DFT results

| crystal | symmetry | case | functional | remark | result |
|---|---|---|---|---|---|
| Cs2NaVI6 | P-3m1 | neutral Na interstitial, 30-atom cell | r²SCAN+D3(BJ)-ATM | doubtful: the cells may be in different spin or electronic states, so their differences needn't come from the stated change | N(E) within ~0.4 eV of E_F 0.172 states/eV per atom |
| CsF₆KSe | P312 | neutral interstitial cesium (Csᵢ), 27 atoms per supercell | r2SCAN | doubtful | largest atomic shift in the host crystal 0.677 Å |
| CrAl7 | Fm-3m | neutral Al-on-Cr antisite, 32-atom cell | mBEEF | - | N(E) within ~0.4 eV of E_F 0.363 states/eV per atom; spin polarization near the Fermi level -5.64 %; net spin magnetization integrated over the cell 11.38 μB; largest on-site spin moment 3.455 μB |
| BaIn₂IrPd | P4/nmm | (100) facet, thickness t = 9.3 Å | r2SCAN | - | N(E) within ~0.2 eV of E_F 0.541 states/eV per atom |
| AlGe₂La | Cmcm | - | r2SCAN | - | lattice constant a 4.557 Å; cell parameter along the b axis 16.36 Å; lattice parameter c 4.842 Å; mass per unit volume 5.725 g/cc; mean nearest-neighbor separation 2.678 Å; smallest interatomic separation 2.492 Å |
| Cd₂MgSTe₂ | P3m1 | (11-20) facet, thickness t = 11.0 Å | SG4 | doubtful: it includes the strain energy of another functional's geometry | specific surface energy 0.24 J/m² |
| N₂O₆Pd | P2₁/c | isolated sheet, 1-layer slab | r²SCAN+rVV10 | - | E_vac − E_CBM 5.31 eV |
| BF₅Ni | C2/c | substitutional sulfur on the fluorine site (S_F) (site 1 of 3), 1 out of 20 | PBEsol | not the ground state | net spin magnetization integrated over the cell 9 μB; largest on-site spin moment 1.695 μB |
| AgCs₃F₄ | Immm | - | PBEsol | - | electron effective mass 0.61 m_0 |
| As₅Ga₅In₂Sb₂ | Cm | neutral indium vacancy (V_In) (next to 3 As and 1 Sb), 42-atom supercell, elemental reference states | MACE-MPA-0+D3(BJ) (machine-learned potential) | - | E_f 1.70 eV |
| As₃Ga₂In | P1 | substitutional tin on the indium site (Sn_In), 1 out of 6 | r2SCAN | - | theoretical width of the largest electronic gap close to E_F 0.406 eV; theoretical ε(lowest unoccupied) − ε(highest occupied) 0.000 eV |
| CoNi₅ | P4/mmm | - | PET-OMat-S (machine-learned potential) | - | cell volume per atom 10.8 Å3/atom |